H/Si(110) at a coverage of one H on every top-layer Si atom, etch step (*Si)(*SiH)2SiH + H2O(g) → (*SiH)2SiH(OH) + *SiH (H2O breaking the Si-Si back bond), simulation cell of 1.25 nm² / HSE06-D3(BJ)//r²SCAN+rVV10 with a ωB97M-V cluster correction (remark: r2SCAN+rVV10 missed its lab check on barriers) / activation barrier relative to the adsorbed reactants: 1.52 eV / E_TS (relative to separated reactants): 1.40 eV / activation energy of the reverse reaction: 1.62 eV / overall reaction barrier, taken as the greatest climb from any state to one after it: 1.52 eV
model SiOCH: methylated a-SiO₂, 2.8 Si-CH₃ nm⁻², 1.4 OH nm⁻², reaction O-H* + HfCp2Me2 → O-Hf(C5H5)Me2* + CpH (HfCp2Me2 = bis(cyclopentadienyl)dimethylhafnium), A = 1.45 nm² per cell / r²SCAN+rVV10 (remark: this method missed its lab check on barriers; one patch of a glass that a learned potential made; the slab may have a lower form) / activation energy from the adsorbed state: 1.16 eV / apparent activation energy relative to the separated reactants: 0.41 eV